First-principles data

[rev-vdW-DF2] Ge₂S₃Se (Pm): energy of formation = -0.27 eV/atom